Simulation summary

Pca2_1 ZrO₂ (101) slab in vacuum (8 cation layers), 1×2 slab, polar c axis, 1 added F⁻ at the positive face and as many F on O sites at the negative face per 74 Å² cell by r²SCAN on r²SCAN+rVV10 geometries (remark: not checked against measurements; includes the effect of the field from its faces' net charge; the bare film is only metastable) → energy change ΔE on adding charges to the faces of the bare film by uptake of HF and loss of H₂O (per pair, negative when favoured) -4.930 eV